Simulation summary

Within LDA, a CuInP₂S₆-type AgScP₂S₆ monolayer (relaxed from a polar start, dipole up) (remark: the same calculation in r2SCAN+rVV10 missed its lab check; it has no polar well) is found to have a height of the mobile cation above the layer's middle of 0.001 Å.